At the r²SCAN+rVV10 level, LaNi₂B₂C(1 0 0) in I4/mmm, no. 139 (slab thickness = 3.8 Å) (remark: doubtful: it includes the strain energy of another functional's geometry) shows a surface energy of 2.04 J/m2.